Within r²SCAN, a Zn atom (bonded to 4 O; 3.55 Å from the defect) at an O vacancy holding one H (charge -1; as H on metal; the missing O was bonded to 2 Ga and 1 Zn; nearest metals Ga at 1.9 Å, Zn at 2.1 Å, Ga at 2.7 Å, Ga at 3.1 Å and Zn at 3.4 Å) in InGaZnO4 in the amorphous phase (remark: such values missed their lab check; a learned potential made the glass; it may ionize in a larger cell; metals trap two of the electrons, and in HSE06 such forms are almost never as stable as charge +1) is found to have a quadrupole coupling C_Q of ⁶⁷Zn of 31.8 MHz and a field-gradient asymmetry η of 0.28.